DFT results

- interstitial H near the interface of Si3N4 on Si(111), 2.4 Å into the Si from interface 2, bonded to 1 Si at charge +1, bonded to 1 Si at charge -1: hybrid DFT (HSE06) (remark: one site in one model; one charge is only metastable; this method missed its lab check; includes rebonding) energy level above the valence band of silicon for a vertical change of charge state from 0 to +1 0.63 eV, energy gained by relaxing the defect in charge state +1 from the geometry of charge state 0 1.11 eV, total mass-weighted displacement, +1/0 7.6 amu^½ Å
- Si vacancy near the SiO2/Si(111) interface, Si side of interface 1, 4.9 Å in, site bound to 4 Si: hybrid DFT (HSE06) (remark: one site in one model; a nearby site is lower; a lower state of another sort isn't counted; this method missed its lab check) energy level above the valence band of silicon for a vertical change of charge state from 0 to -1 1.01 eV, energy gained by relaxing the defect in charge state -1 from the geometry of charge state 0 0.20 eV, energy level above the valence band of silicon for a vertical change of charge state from -1 to 0 0.64 eV, energy gained by relaxing the defect in charge state 0 from the geometry of charge state -1 0.17 eV, total mass-weighted displacement, 0/-1 2.6 amu^½ Å
- Si vacancy near the HfSiO4/Si(001) interface, at a depth of 4.6 Å in the Si from interface 1, between its upper (001) surface and HfSiO4, site bound to 4 Si: hybrid DFT (HSE06) (remark: one site in one model; one charge is only metastable; a nearby site is lower; a lower state of another sort isn't counted; not converged with the cell's size; this method missed its lab check) energy level above the valence band of silicon for a vertical change of charge state from +2 to +1 0.01 eV, energy gained by relaxing the defect in charge state +1 from the geometry of charge state +2 0.17 eV, total mass-weighted displacement, +2/+1 2.4 amu^½ Å